First-principles data

PBEsol predicts that CdZnPb₁₀Te₁₂ (C2/m, No. 12) (remark: doubtful: the cell and its end members may not have kept one structure) has a ΔH_mix relative to Pb₅ZnTe₆ (C2/m) and Pb₅CdTe₆ (C2/m) of 0.362 meV atom⁻¹.